First-principles data

- hexagonal Al<sub>3</sub>Hf<sub>16</sub>N<sub>12</sub>Br (space group P6<sub>3</sub>/mmc, No. 194), non-spin-polarized: r2SCAN ρ 12.11 g/cc, cohesive energy 6.82 eV/atom, DOS at the Fermi level 0.243 per eV per atom
- monoclinic Ag<sub>8</sub>In<sub>7</sub>WTe<sub>8</sub>Se<sub>8</sub> (space group C2, No. 5): r2SCAN+rVV10 ρ 6.03 g/cc, formation energy ΔE<sub>cp</sub> relative to the most competing phases 116 meV per atom, cohesive energy 3.23 eV/atom, DOS at the Fermi level 0.06 per eV per atom
- monoclinic BaRu<sub>3</sub>O<sub>9</sub> (space group P2<sub>1</sub>/m, No. 11): r2SCAN ρ 5.82 g/cc, formation energy ΔE<sub>cp</sub> relative to the most competing phases 89 meV per atom, cohesive energy 4.92 eV/atom, DOS at the Fermi level 0.36 per eV per atom
- monoclinic HgCd<sub>2</sub>Te<sub>3</sub> (space group Cc, No. 9): r2SCAN+rVV10 ρ 6.46 g/cc, formation energy ΔE<sub>cp</sub> relative to the most competing phases 4 meV per atom, cohesive energy 2.21 eV/atom
- cubic GeSi<sub>15</sub>F<sub>64</sub> (space group P-43m, No. 215): r2SCAN ρ 2.30 g/cc, formation energy ΔE<sub>cp</sub> relative to the most competing phases 0 meV per atom, cohesive energy 4.92 eV/atom
- hexagonal Ca<sub>2</sub>OsAl<sub>3</sub> (space group P6<sub>3</sub>/mmc, No. 194): r2SCAN ρ 4.92 g/cc, formation energy ΔE<sub>cp</sub> relative to the most competing phases 13 meV per atom, cohesive energy 4.25 eV/atom, DOS at the Fermi level 0.47 per eV per atom
- LiLa2RuO6 (space group P21/c): r2SCAN ρ 6.51 g/cc, formation energy ΔE<sub>cp</sub> relative to the most competing phases -51 meV per atom, cohesive energy 5.99 eV/atom
- rhombohedral AgCTeO<sub>3</sub>F<sub>3</sub> (space group R-3, No. 148): r2SCAN+rVV10 ρ 3.83 g/cc, formation energy ΔE<sub>cp</sub> relative to the most competing phases 594 meV per atom, cohesive energy 3.71 eV/atom
- rhombohedral CdNi<sub>2</sub>TeO<sub>6</sub> (space group R3, No. 146): r2SCAN ρ 6.70 g/cc, formation energy ΔE<sub>cp</sub> relative to the most competing phases 7 meV per atom, cohesive energy 4.18 eV/atom
- orthorhombic HeMg<sub>6</sub>Nb<sub>2</sub>Rh<sub>8</sub> (space group Fmmm, No. 69), non-spin-polarized: r2SCAN ρ 7.68 g/cc, cohesive energy 4.23 eV/atom, DOS at the Fermi level 0.289 per eV per atom
- monoclinic CoGa<sub>8</sub>Sn<sub>7</sub>F<sub>40</sub> (space group C2, No. 5): r2SCAN ρ 4.61 g/cc, formation energy ΔE<sub>cp</sub> relative to the most competing phases 20 meV per atom, cohesive energy 4.19 eV/atom
- NaAl(CO3)(OH)2 (space group Imma): r2SCAN ρ 2.45 g/cc, formation energy ΔE<sub>cp</sub> relative to the most competing phases -11 meV per atom, cohesive energy 5.09 eV/atom [measured: density 2.44 g/cm³ (dawsonite, specific gravity)]